DFT results

the titanium molybdenum silicide Ti3Mo3Si4 (#38) was studied in DFT (PBEsol), where its bulk modulus equals 198 GPa.